{"compound": "C5H12Cl2N4OZn", "space_group": "P-1, No. 2", "system": "under 1.5 GPa pressure", "method": "HSE06+D3(BJ)", "mean electron mass [m_e]": 2.75}
{"compound": "CdCr2GeO6", "space_group": "R3, No. 146", "method": "mTASK", "mean electron mass [m_e]": 1.15}
{"compound": "C10H14O4Pt", "space_group": "P-1, No. 2", "method": "mBJ", "remark": "doubtful", "mean electron mass [m_e]": 5.20}
{"compound": "Cd2Be2SeTe3", "space_group": "P3m1, No. 156", "method": "HSE06", "mean electron mass [m_e]": 0.19}